DFT results

According to r²SCAN, Li₄Mg₅Ta₂O₁₂ (lithium magnesium tantalum oxide) (space group C2) has a computed min. direct gap of 4.45 eV.